Formula	Symmetry	System	Functional	Result
Ru3Cu2Co2	C2/m	-	DFT (PBEsol)	density of states within about 0.2 eV of the Fermi energy 1.124 states/eV per atom; spin polarization ratio near the Fermi energy -16.00 %; maximum site-projected spin moment 1.244 μ_B
Al3 As4 In3 P2	P3m1	+0.75% biaxial strain in the (0001) plane	PBEsol+D3(BJ)	directional harmonic mean hole mass ⟨1/m_h*⟩⁻¹ 0.161 m_0
Ag1 Au1 I4	C2/m	-	r2SCAN+D3(BJ)	mean atomic volume 37.9 Å³/atom
C6 N6 O3	P2₁	at 2 GPa	HISS	calculated E_gap 3.99 eV